Calculated properties

Crystal & Symmetry & System & Theory & Remark & Result \\
\hline
TiSi$_2$ & Cmcm, no. 63 & F$_{\mathrm{i}}$, most stable site, F taken from F2 gas & r2SCAN+rVV10 on rescaled r2SCAN geometries & not checked against measurements & energy of solution ΔE$_{sol}$ (ZPE not included) 0.31 eV; E$_{sol}$ incl. r2SCAN ZPE 0.35 eV \\
Ru & P6$_3$/mmc, no. 194 & N$_{\mathrm{i}}$, most stable site, N next to 6 Ru, N taken from N2 gas & DFT-r2SCAN & this method missed its lab check on heats of solution & energy of solution ΔE$_{sol}$ (ZPE not included) 1.83 eV; ZPE-corrected solution energy 1.84 eV \\
NiSi & Pnma & Pd on Ni's site & optB86b-vdW on r2SCAN geometries & not checked against measurements & solution energy of Pd relative to bulk Pd and bulk Ni 0.22 eV \\
a-SiOCN (11 at.% H, Si$_{40}$O$_{40}$N$_{18}$C$_{10}$H$_{14}$ supercell) & - & one HF molecule, at one cell's lowest site, centred 1.73 Å from the nearest atom of the undisturbed glass, closest contact H to N 1.68 Å & r2SCAN on r2SCAN+rVV10 geometries & not checked against measurements; the glass is a bond-switching model; for the intact gas, which may also react with the glass & solution energy (relative to the free gas, negative if bound) -0.51 eV \\
CuAl$_2$ & I4/mcm, no. 140 & Br at a vacancy trap on the Al sublattice, Br next to 6 Al and 4 Cu, including the vacancy's formation, Br taken from Br2 gas, removed Al referred to the pure element & PBEsol on rescaled r2SCAN geometries & not checked against measurements & energy of solution ΔE$_{sol}$ (ZPE not included) 1.68 eV; E$_{sol}$ incl. r2SCAN ZPE 1.70 eV \\
HfN & Fm$\bar{3}$m, no. 225 & H at a vacancy trap on the N sublattice, H next to 6 Hf, including the vacancy's formation, H taken from H2 gas, removed N referred to the pure element & DFT-r2SCAN & not checked against measurements & energy of solution ΔE$_{sol}$ (ZPE not included) 3.06 eV; ZPE-corrected solution energy 3.06 eV \\
Ti$_5$Si$_3$ & P6$_3$/mcm, no. 193 & Cu$_{\mathrm{Ti}}$, the lowest of the inequivalent sites & optB86b-vdW on r2SCAN geometries & not checked against measurements & solution energy of Cu relative to bulk Cu and bulk Ti 1.68 eV \\
Ti2N & P42/mnm & Ru on Ti's site, rich limits set by the pure elements or spontaneous vacancies, ignoring other compounds & DFT-r2SCAN & not checked against measurements & Ru impurity formation energy in the Ti-rich limit, referenced to bulk Ru 1.98 eV; Ru impurity formation energy in the N-rich limit, referenced to bulk Ru -0.23 eV \\
Ru_i in amorphous La$_2$Si$_2$O$_7$ & - & charge +2, Fermi level at mid-gap, mean over cells' lowest sites & HSE06 on r2SCAN geometries & not checked against measurements; a learned potential made the glass & solution energy relative to a free Ru atom -3.10 eV \\
an extra Ba atom in amorphous SiO2 & - & charge 0, mean over cells' lowest sites & PBEsol on r2SCAN geometries & not checked against measurements; a learned potential made the glass & dissolution energy relative to bulk Ba -0.80 eV; solution energy relative to a free Ba atom -2.92 eV \\
TaSi$_2$ & P6$_2$22, no. 180 & Pt$_{\mathrm{Si}}$, rich limits set by the pure elements or spontaneous vacancies, ignoring other compounds & DFT-r2SCAN & not checked against measurements & Pt impurity formation energy in the Ta-rich limit, referenced to bulk Pt -0.23 eV; Pt impurity formation energy in the Si-rich limit, referenced to bulk Pt 0.46 eV \\
hydrogenated amorphous silicon carbonitride (SiCN:H) with 21% H (modelled as Si46N32C26H28) & - & one triplet O2 molecule, at one cell's lowest site, centred 2.18 Å from the nearest atom of the undisturbed glass, closest contact O to H 2.04 Å & r2SCAN on r2SCAN+rVV10 geometries & not checked against measurements; the glass is a bond-switching model; the search can miss sites where the gas takes an electron or reacts; for the intact gas, which may also react with the glass; the gas is partly an ion, which semilocal DFT favours; some of the gas's spin passes to the glass; another electronic state may be lower & solution energy (relative to the free gas, negative if bound) -0.29 eV \\